PBEsol on HSE06 geometries run on wurtzite aluminum nitride, complex of Al-site Li and Al-site Ga, charge -1, spin 1/2, about Cs symmetry, nucleus: N with 4 Al at 1.89 to 1.91 Å, 2.88 Å from the atom with the most spin, mean of 2 alike finished: ¹⁴N Fermi contact hyperfine constant = 2.68 MHz, axial part b of the ¹⁴N hyperfine interaction (A∥ = a_iso + 2b) = 2.52 MHz, ¹⁴N quadrupole coupling constant e²qQ/h = 0.20 MHz, site spin magnetisation (Voronoi-cell integration) = 0.047 electrons